DFT results

According to GGA-PBEsol, Hf2Nb7C6 (P1) has a Nb–neighbour distance averaged over the 3 closest atoms of 2.186 Å.